DFT results

With HSE06, we obtain for ordered In₀.₂₅Ga₀.₇₅P₀.₅Sb₀.₅ (No. 35) (+1.5% uniaxial strain along [100]) a calculated smallest direct gap of 0.572 eV. Calculations on Cs2NaYbCl6 (Fm-3m) (+2.4% biaxial strain in the (001) plane, other dimensions held) with HSE06 (remark: 4f levels left out) yield a calculated smallest direct gap of 6.584 eV, an energy relative to the unstrained cell of 3.996 meV/atom and a mean in-plane stress, positive in tension of 0.934 GPa. Calculations on LiTiRhGe (lithium titanium rhodium germanide) (No. 216) with DD-r2SCANH yield a calculated smallest direct gap of 2.099 eV. Calculations on Zr₂PtS₆ (zirconium platinum sulfide) (No. 162) (+2% biaxial strain in the (0001) plane, other dimensions held) with r2SCAN+D3(BJ) yield a calculated smallest direct gap of 1.561 eV. Calculations on CrAl intermetallic (No. 227) with GW (G₀W₀@HSE06) yield a calculated smallest direct gap of 1.466 eV. With HSE06+D3(BJ), we obtain for C₇H₅NO₅ (No. 2) a calculated smallest direct gap of 3.526 eV and a hole mass (harmonic mean over directions) of 2.819 m_e. Calculations on ordered Hg₀.₆Zn₀.₄S (No. 119) (-0.5% uniaxial strain along [001]) with MS0 yield a calculated smallest direct gap of 0.575 eV. With r2SCAN, we obtain for CoAsO₄ (No. 30) a calculated smallest direct gap of 1.249 eV.